Simulation summary

HSE06 on r2SCAN geometries gives an O atom (bonded to 1 In and 2 Ga; 3.85 Å from the defect) at an O vacancy (charge 0; the missing O was bonded to 1 In, 1 Ga and 2 Zn; nearest metals In at 1.7 Å, Ga at 1.7 Å, Zn at 2.4 Å, Zn at 2.8 Å and In at 3.6 Å) in amorphous InGaZnO4 (remark: such values missed their lab check; a learned potential made the glass) a ¹⁷O quadrupole coupling C_Q (eQV_zz/h) of 5.07 MHz.